First-principles data

Compound, Space group, measured, Method, Result
Li2Ge4O9, Pca21, -, r2SCAN shifted to the HSE06 gap, refractive index along the a axis at 589 nm 1.74; n_b(589 nm) 1.74; refractive index n_c at 589 nm 1.75
C12H16O5, "P-1, no. 2", -, r2SCAN+rVV10 shifted to the HSE06 gap, n(589 nm) at 49° from the b axis 1.55; refractive index at 589 nm for light polarized at 27° to a 1.74; refractive index at 589 nm at 31° to the c axis 1.77
PbMgIn2Br6, R3, -, r2SCAN shifted to the HSE06 gap + SOC, index of refraction at 589 nm for light polarized perpendicular to the c-axis 2.31; refractive index n_c at 589 nm 2.23
gamma-palladium chloride, -, "refractive index 2.5 (monoclinic, at 589 nm, greatest principal value), refractive index 1.75 (monoclinic, at 589 nm, least principal value)", r2SCAN+rVV10 shifted to the HSE06 gap, n_b(589 nm) 2.29; refractive index at 589 nm normal to the bc plane 2.31; refractive index n_c at 589 nm 2.89
Rb2Cd2SeS2, "C2/m, no. 12", -, r2SCAN+rVV10 shifted to the HSE06 gap, refractive index at 589 nm at 25° to the c axis 2.16; n_b(589 nm) 2.25; refractive index at 589 nm for light polarized at 60° to a 2.43
CaC2O2N2 (calcium cyanate), "R3c, no. 161", -, r2SCAN shifted to the HSE06 gap, index of refraction at 589 nm for light polarized perpendicular to the c-axis 1.98; refractive index n_c at 589 nm 1.60
Cs2YbP2O7, "Cm, no. 8", -, r2SCAN shifted to the HSE06 gap, refractive index along c* at a wavelength of 589 nm 1.70; n_b(589 nm) 1.72; refractive index along the a axis at 589 nm 1.73
Pb2ScSbO6, C2/c, -, r2SCAN shifted to the HSE06 gap + SOC, n_b(589 nm) 2.41; refractive index at 589 nm at 33° to the c axis 2.42; refractive index at 589 nm for light polarized at 53° to a 2.43
CuZnF5, "C2/c, no. 15", -, r2SCAN shifted to the HSE06 gap, n(589 nm) at 43° from the b axis 1.86; refractive index at 589 nm at 43° to the c axis 1.92; RI at 589 nm (almost normal to the bc plane) 2.06
C11H13CrNO5S, "P-1, no. 2", -, r2SCAN+rVV10 shifted to the HSE06 gap, refractive index at 589 nm at 53° to the c axis 1.89; refractive index at 589 nm at 43° to the c axis 1.96; n(589 nm) at 38° from the b axis 2.19
BaMo3(BO3)4, "C2, no. 5", -, r2SCAN+U shifted to the HSE06 gap, refractive index at 589 nm at 39° to the c axis 1.93; n_b(589 nm) 2.02; refractive index at 589 nm for light polarized at 17° to a 2.04
C20H26CuN4O8, "P-1, no. 2", -, r2SCAN+rVV10 shifted to the HSE06 gap, refractive index at 589 nm at 47° to the c axis 1.52; n(589 nm) at 35° from the b axis 1.75; refractive index at 589 nm for light polarized at 42° to a 2.06
Rb2Pb2S3, "C2/c, no. 15", -, r2SCAN+rVV10 shifted to the HSE06 gap, n_b(589 nm) 2.47; RI at 589 nm (almost normal to the bc plane) 2.49; refractive index at 589 nm at 6° to the c axis 2.72
NaBa2AgO4, "P4/mmm, no. 123", -, r2SCAN shifted to the HSE06 gap, index of refraction at 589 nm for light polarized perpendicular to the c-axis 2.30; refractive index n_c at 589 nm 1.92
Li3VO4·6H2O, "R3, no. 146", -, r2SCAN shifted to the HSE06 gap, index of refraction at 589 nm for light polarized perpendicular to the c-axis 1.62; refractive index n_c at 589 nm 1.63
Cs2MnCl5, "I4mm, no. 107", -, r2SCAN+U+rVV10 shifted to the HSE06 gap, index of refraction at 589 nm for light polarized perpendicular to the c-axis 2.03; refractive index n_c at 589 nm 1.79